DFT results

Task: estimate the PBE+D3(BJ) result for a free-standing 2D crystal of MoSe4Zr (space group Cm) (1 layer).
Answer: ΔH_f -0.7 eV/atom

Q: What does PET-OMAD-S+D3(BJ) (machine-learned potential) give for a free-standing 2D crystal of S6Sn2Ti (space group C2/m) (1 layer)?
A: The ΔH_f is -0.7 eV/atom.

Q: What does MACE-MPA-0 (machine-learned potential) give for SnC2Si5 (space group Cm)?
A: The ΔH_f is 0.2 eV/atom.

Q: What does r²SCAN+rVV10 give for Ni3O12TiY4 (space group P-1) (remark: doubtful: it includes the strain energy of another functional's geometry)?
A: The ΔH_f is -2.9 eV/atom.

Q: What does DFT-PBE give for Al2C4Nb3Ti3 (space group P3m1) (remark: doubtful: it includes the strain energy of another functional's geometry)?
A: The ΔH_f is -0.7 eV/atom.

Q: What does DFT-PBEsol give for ordered Zn0.75Cd0.25P2 (space group C222)?
A: The ΔH_f is -0.2 eV/atom.

Task: estimate the PET-MAD-S 1.6 (machine-learned potential) result for a free-standing 2D crystal of AlIn2Se3.
Answer: ΔH_f -0.7 eV/atom

Task: estimate the r²SCAN+rVV10 result for AgAuNiPd (space group Cm) (remark: doubtful: it includes the strain energy of another functional's geometry).
Answer: ΔH_f 0.1 eV/atom

Task: estimate the DFT-PBE result for Cu2In2STe2Se (space group P1).
Answer: ΔH_f -0.4 eV/atom

Q: What does DFT-PBEsol give for HfSe8Ta3 (space group Pmmm)?
A: The ΔH_f is -0.7 eV/atom.

Task: estimate the DFT-PBE result for rhombohedral Ni3S2 (remark: doubtful: it includes the strain energy of another functional's geometry).
Answer: ΔH_f -0.4 eV/atom
Experimentally, it has a formation enthalpy of -210 kJ/mol.

Q: What does PET-OMAD-S (machine-learned potential) give for GaAlAsN (space group Cm)?
A: The ΔH_f is -0.5 eV/atom.